SrTl5 (P-62m)
functional: r²SCAN, from the optical spectrum
plasma energy of the free electrons: 4.95 eV